Calculated properties

When trigonal Cd4S2SeTe in P3m1, trigonal (P3m1 order with 10% unlike pairs) is calculated with WC (remark: doubtful: it includes the strain energy of another functional's geometry), the relative energy taking the P3m1 atomic ordering with 40% unlike-species pairs as zero is -2.796 meV per atom.
We ran DFT (LDA) on InBAl2P4 in Pm and found that its D_calc is 3.373 g/cm³, its avg. NN distance rNN is 2.188 Å, its unit-cell parameter a is 5.393 Å, its lattice parameter b is 3.697 Å, its c-axis lattice parameter is 7.493 Å and its ∠(a, c) of the conventional cell is 90.09 deg.
We ran DFT-PBEsol on Sr2TiBiO6 in Fm-3m and found that its formation energy per atom is -2.4 eV/atom.
When Si2GeO6 in C222 (+3% biaxial strain in the (100) plane, other dimensions held) is calculated with DFT-PBEsol, the avg. NN distance rNN is 1.660 Å.